First-principles data

Sc$_3$Pd$_2$Al$_4$ in P$\bar{6}$, hexagonal | LAK (remark: doubtful: it includes the strain energy of another functional's geometry) | formation energy: -0.71 eV/atom
TaMo$_2$ in Fd$\bar{3}$m, cubic | r2SCAN meta-GGA | formation energy: 0.05 eV/atom